DFT results

r2SCAN+U+rVV10 gives Sn₂CrF₆ in P1̄, #2 a Vzz(Cr) of -3.19 ×10²¹ V/m², a ηQ(Cr) of 0.31, a magnitude of the Cr quadrupole coupling constant of 11.6 MHz, a position of the highest-frequency peak in the chromium NQR spectrum of 5.87 MHz, a Vzz(Sn) of -16.6 ×10²¹ V/m² and a ηQ(Sn) of 0.09.
r2SCAN+U predicts that PuCaKCl₆ in P3̄1c, #163 has a Vzz(K) of -0.08 ×10²¹ V/m², a ηQ(K) of 0.57, a magnitude of the K quadrupole coupling constant of 0.117 MHz, a position of the highest-frequency peak in the potassium NQR spectrum of 0.061 MHz, a Vzz(Ca) of 0.51 ×10²¹ V/m² and a ηQ(Ca) of 0.21.
r2SCAN gives Hf₃CPN in P3̄m1, #164 a Vzz(C) of 0.50 ×10²¹ V/m², a ηQ(C) of 0.00, a Vzz(P) of 0.16 ×10²¹ V/m², a ηQ(P) of 0.00, a Vzz(N) of -0.43 ×10²¹ V/m² and a ηQ(N) of 0.00.
r2SCAN+U predicts that FeBaF₆ in I4/mmm, #139 has a Vzz(Ba) of 9.53 ×10²¹ V/m², a ηQ(Ba) of 0.00, a magnitude of the Ba quadrupole coupling constant of 54.4 MHz, a position of the highest-frequency peak in the barium NQR spectrum of 27.2 MHz, a Vzz(Fe) of 9.25 ×10²¹ V/m² and a ηQ(Fe) of 0.00.
r2SCAN gives La2Ni4CuGe3 in P-4m2 a Vzz(La) of -4.10 ×10²¹ V/m², a ηQ(La) of 0.05, a magnitude of the La quadrupole coupling constant of 20.4 MHz, a position of the highest-frequency peak in the lanthanum NQR spectrum of 4.38 MHz, a Vzz(Cu) of 3.86 ×10²¹ V/m² and a ηQ(Cu) of 0.00.
r2SCAN+U gives PaNiKO₄ in Imma, #74 a Vzz(K) of -3.91 ×10²¹ V/m², a ηQ(K) of 0.98, a magnitude of the K quadrupole coupling constant of 5.70 MHz, a position of the highest-frequency peak in the potassium NQR spectrum of 3.27 MHz, a Vzz(Ni) of -5.75 ×10²¹ V/m² and a ηQ(Ni) of 0.18.
r2SCAN gives WDyO₄Cl in C2/m, #12 a Vzz(W) of 18.5 ×10²¹ V/m², a ηQ(W) of 0.20, a Vzz(Cl) of 3.84 ×10²¹ V/m², a ηQ(Cl) of 0.43, a magnitude of the Cl quadrupole coupling constant of 7.58 MHz and a position of the highest-frequency peak in the chlorine NQR spectrum of 3.90 MHz.
r2SCAN gives In₂NiTb in Cmcm, #63 a Vzz(Ni) of 2.88 ×10²¹ V/m², a ηQ(Ni) of 0.58, a magnitude of the Ni quadrupole coupling constant of 11.3 MHz, a position of the highest-frequency peak in the nickel NQR spectrum of 5.94 MHz, a Vzz(In) of 9.15 ×10²¹ V/m² and a ηQ(In) of 0.06.